crystal; system; functional; remark; result
2H-WSe2 (P63/mmc) with Ta on 4.17% of the W sites (6.7×10²⁰ cm⁻³); bulk layered crystal, periodic array of neutral dopants, at the undoped r2SCAN+rVV10 lattice, no spin-orbit coupling; HSE06 on r²SCAN+rVV10 geometries; not checked against measurements; "energy of the conduction valley at 0.25 of the way from K to H relative to the band edge (undoped host) 0.256 eV; change on doping in the energy of the conduction valley at 0.25 of the way from K to H relative to the band edge 0.016 eV; depth of the valence valley at K below the valence band edge (undoped host) 0.190 eV; change on doping in the depth of the valence valley at K below the valence band edge -0.026 eV"
2H-WS2:Ta (P63/mmc, 12.5% W-site substitution, [Ta] = 2.3×10²¹ cm⁻³); ordered uncharged dopants in a bulk layered crystal, r2SCAN+rVV10-optimized lattice of the undoped material, spin-orbit effects ignored; TASK on r²SCAN+rVV10 geometries; not checked against measurements; energy of the conduction valley at 0.25 of the way from K to H relative to the band edge (undoped host) 0.022 eV